compound & case & functional & remark & result \\
\hline
initially bare anatase TiO2(101), after adsorbing 3.4 HBr per nm² & reaction HBr(g) → HBr(surface, split or whole), 1.16 nm² cell & RPBE//r2SCAN+rVV10 & not checked against measurements & mean reaction energy (from zero up to this coverage) -0.48 eV; mean reaction energy (from 2.6 per nm² up to this coverage) -0.50 eV \\
Al(110) surface carrying 6.7 adsorbed iodine atoms per nm², with no termination before adsorption & reaction I(g) → I(surface), surface area of 0.90 nm² per cell & rev-vdW-DF2//r2SCAN+rVV10 & r2SCAN+rVV10 missed its lab check & mean reaction energy (from zero up to this coverage) -2.60 eV \\
Mo(100) surface carrying 1.3 adsorbed sulfur atoms per nm², with no termination before adsorption & reaction H2S(g) → S(surface) + H2(g), surface area of 0.79 nm² per cell & rev-vdW-DF2//r2SCAN+rVV10 & r2SCAN+rVV10 missed its lab check; a rebuilt layer, which a real surface needn't reach; r2SCAN+rVV10's magnetism here may be an artefact & mean reaction energy (from zero up to this coverage) -3.43 eV \\
initially bare m-HfO$_{2}$($\bar{1}$11) at an oxygen replacement density of 0.8 nm⁻², with 2 Br taking the place of each O & reaction O(surface) + Br2(g) → 2 Br(surface) + 1/2 O2(g), surface area of 1.31 nm² per cell & rev-vdW-DF2//r2SCAN+rVV10 & not checked against measurements & mean reaction energy (from zero up to this coverage) -0.57 eV \\
chlorine-modified In$_{2}$O$_{3}$(111) (bixbyite, bare starting surface, 5.1 substitutions/nm², each replacing one O with 2 Cl) & reaction O(surface) + 2 HCl(g) → 2 Cl(surface) + H2O(g), surface area of 1.78 nm² per cell & HSE06//r2SCAN+rVV10 & not checked against measurements; a rebuilt layer, which a real surface needn't reach & mean reaction energy (from zero up to this coverage) -1.65 eV; mean reaction energy (from 3.4 per nm² up to this coverage) -0.94 eV \\
initially clean β-Si$_{3}$N$_{4}$(10$\bar{1}$0) surface after adsorption of 1.5 HCl molecules per nm² & reaction HCl(g) → HCl(surface, split or whole), surface area of 1.32 nm² per cell & RPBE//r2SCAN+rVV10 & not checked against measurements; a rebuilt layer, which a real surface needn't reach & mean reaction energy (from zero up to this coverage) -3.73 eV; mean reaction energy (from 0.8 per nm² up to this coverage) -3.82 eV \\
initially bare Cu(111), after adsorbing 4.6 Br per nm² & reaction HBr(g) → Br(surface) + 1/2 H2(g), 0.66 nm² cell & RPBE//r2SCAN+rVV10 & r2SCAN+rVV10 missed its lab check & mean reaction energy (from zero up to this coverage) -0.87 eV \\
surface obtained from bare a-InGaZnO$_{4}$ by exchanging 3.4 O per nm² for 2 Cl apiece & reaction O(surface) + Cl2(g) → 2 Cl(surface) + 1/2 O2(g), surface area of 1.16 nm² per cell & rev-vdW-DF2//r2SCAN+rVV10 & not checked against measurements; a rebuilt layer, which a real surface needn't reach; one patch of a glass that a learned potential made & mean reaction energy (from zero up to this coverage) -1.58 eV \\